First-principles data

reaction TaCl3I(g) + e⁻ → TaCl2I⁺(g) + Cl⁻(g) + e⁻ | B2GP-PLYP-D3(BJ)//ωB97X-D3(BJ) (remark: not checked against measurements) | thermochemical threshold energy at 0 K 8.21 eV